Calculated properties

compound, symmetry, case, functional, relative energy E_rel (reference: R3m structure) [meV per atom]
6H-silicon carbide, P6_3mc, "initially P63mc, polymorph 2", PET-MAD-S 1.6 (machine-learned potential), -0.36